First-principles data

When gaseous Sn(O)H⁻ (singlet, anion of: hydridooxotin) is calculated with ωB97X-D3(BJ), the vibrational zero-point energy is 0.170 eV.
We ran rev-vdW-DF2 with spin-orbit coupling on a 5-layer stack of WS2 in AbA BcB AbA BcB CaC stacking (stacking written from the bottom layer up, anion sites capitalized) (remark: not checked against measurements) and found that its E_CBM at wave vector 0.53 × ΓK w.r.t. the vacuum above the top surface is -4.479 eV, its contribution of layer 1 from the bottom to the conduction band minimum is 12 %, its contribution of layer 2 from the bottom to the conduction band minimum is 23 %, its contribution of layer 3 from the bottom to the conduction band minimum is 41 %, its contribution of layer 4 from the bottom to the conduction band minimum is 20 % and its contribution of layer 5 from the bottom to the conduction band minimum is 4 %.
We ran r2SCAN+rVV10 on HI precursor or reactant on a fluorinated α-Al2O3(0001) surface with 15.3 bridging fluorine atoms per nm² (coverage 0.73 × 10¹⁴ cm⁻², molecular state) and found that its adsorption-induced deformation energy of the surface is 0.00 eV, its deformation energy of the adsorbate is 0.00 eV, its interaction term of the adsorption energy, with adsorbate and surface in their deformed geometries is -0.16 eV, its adsorption energy contribution from nonlocal vdW correlation is -0.12 eV, its ΔE_ZPE on adsorption is 0.02 eV and its top harmonic vibrational wavenumber of the adsorbate is 2323 cm-1.
When the gas-phase reaction YI2 → YI + I is calculated with r2SCAN-D4//PBE0-D3(BJ) (remark: not checked against measurements), the bond dissociation enthalpy, ΔH_298 is 357.8 kJ mol⁻¹.